According to TASK, Ca4ZnO5 (I4) has a calculated excess of the least direct gap over the band gap in TASK of 0.10 eV.

At the TASK level, chalcopyrite ZnSiAs2 (I-42d) shows a calculated excess of the least direct gap over the band gap in TASK of 0.00 eV.

According to TASK, TiCa4N4 (P-1, triclinic) has a calculated excess of the least direct gap over the band gap in TASK of 0.07 eV.

At the TASK level, MgZn3Te4 (I-42m) shows a calculated excess of the least direct gap over the band gap in TASK of 0.00 eV.

According to TASK, delafossite InAgO2 has a calculated excess of the least direct gap over the band gap in TASK of 0.75 eV.

According to TASK, MgCsI3 (P63/mmc, hexagonal) has a calculated excess of the least direct gap over the band gap in TASK of 0.10 eV.

At the TASK level, Zn3LiNaO4 (Cm, monoclinic) shows a calculated excess of the least direct gap over the band gap in TASK of 0.00 eV.

According to TASK, BaNd2ZnO5 (I4/mcm) (remark: 4f levels left out) has a calculated excess of the least direct gap over the band gap in TASK of 0.28 eV.

At the TASK level, Mg4CdSe5 (P3m1) shows a calculated excess of the least direct gap over the band gap in TASK of 0.00 eV.

At the TASK level, Cd3BeTe4 (I-42m) shows a calculated excess of the least direct gap over the band gap in TASK of 0.00 eV.

According to TASK, Cd2AgNaF6 (Pmc21, orthorhombic) has a calculated excess of the least direct gap over the band gap in TASK of 0.09 eV.

At the TASK level, Ag4HfTe4 (I-42m) shows a calculated excess of the least direct gap over the band gap in TASK of 0.27 eV.

According to TASK, Sc2TiO5 (Cmc21) has a calculated excess of the least direct gap over the band gap in TASK of 0.03 eV.

At the TASK level, Zn2AgBO4 (I-42m, tetragonal) shows a calculated excess of the least direct gap over the band gap in TASK of 0.90 eV.

At the TASK level, ZrOS (P213) shows a calculated excess of the least direct gap over the band gap in TASK of 0.64 eV.

According to TASK, BaCeO3 (Pnma) has a calculated excess of the least direct gap over the band gap in TASK of 0.00 eV.

At the TASK level, Sn2HgMgAs4 (I-4, tetragonal) shows a calculated excess of the least direct gap over the band gap in TASK of 0.00 eV.

According to TASK, Ag3SbO4 (P4122, tetragonal) has a calculated excess of the least direct gap over the band gap in TASK of 0.40 eV.

According to TASK, PN5S3F2 (R3m) has a calculated excess of the least direct gap over the band gap in TASK of 0.05 eV.

According to TASK, Sr5Ge2N6 (C2/c) has a calculated excess of the least direct gap over the band gap in TASK of 0.11 eV.

According to TASK, In2Ge2O7 (Fd-3m, cubic) has a calculated excess of the least direct gap over the band gap in TASK of 0.04 eV.

At the TASK level, Ga8O5(BO4)(BO3)3 (Cm) shows a calculated excess of the least direct gap over the band gap in TASK of 0.02 eV.

At the TASK level, beta-TiLi2O3 (C2/c, monoclinic) shows a calculated excess of the least direct gap over the band gap in TASK of 0.18 eV.

According to TASK, BaAu2S2 (I41/amd) has a calculated excess of the least direct gap over the band gap in TASK of 0.00 eV.

According to TASK, GaCuGeS4 (I-4, tetragonal) has a calculated excess of the least direct gap over the band gap in TASK of 0.16 eV.

At the TASK level, spinel Sc2CdS4 shows a calculated excess of the least direct gap over the band gap in TASK of 0.00 eV.

According to TASK, ThLi2N2 (P-3m1, trigonal) has a calculated excess of the least direct gap over the band gap in TASK of 0.16 eV.

According to TASK, Sn2La2O7 pyrochlore has a calculated excess of the least direct gap over the band gap in TASK of 0.00 eV.

At the TASK level, CuYBaSe3 (Cmcm, orthorhombic) shows a calculated excess of the least direct gap over the band gap in TASK of 0.19 eV.

At the TASK level, RuSi2 (Cmce, orthorhombic) shows a calculated excess of the least direct gap over the band gap in TASK of 0.14 eV.

According to TASK, SnZrO4 (Cmmm, orthorhombic) has a calculated excess of the least direct gap over the band gap in TASK of 0.00 eV.

At the TASK level, Mg2C3 (C2/m) shows a calculated excess of the least direct gap over the band gap in TASK of 0.93 eV.